Task: estimate the r2SCAN+rVV10 result for Na2Ga2GeS6 [Fdd2, no. 43].
Answer: E_coh 3.77 eV/atom